{"compound": "InZr₂", "space_group": "P6₃/mmc", "system": "neutral interstitial H, supercell of 36 atoms, under zirconium-rich conditions", "method": "PET-MAD-S 1.6 (machine-learned potential)", "ΔEf [eV]": -0.5}